With HSE06 on r2SCAN geometries, we obtain for a Zn atom (neighbours O at 1.86, 1.94, 2.14 and 2.17 Å; H at 1.76 Å; nearest metal Zn at 2.87 Å; 1.76 Å from the defect) at interstitial H (charge 0; as H on metal; nearest metals Zn at 1.8 Å, Ga at 3.1 Å, Zn at 3.2 Å, In at 3.2 Å and In at 3.3 Å) in reduced-density amorphous InGaZnO4 (ρ = 5.24 g cm⁻³) (remark: a learned potential made the glass; the isotropic part lacks core polarization; this form is never the stable one in HSE06) a zinc-67 isotropic hyperfine constant of -82.0 MHz, a smallest-magnitude principal component of the zinc-67 hyperfine interaction of -62.0 MHz, a principal ⁶⁷Zn hyperfine coupling constant of intermediate magnitude of -84.0 MHz and a zinc-67 principal hyperfine parameter A of largest magnitude of -101 MHz.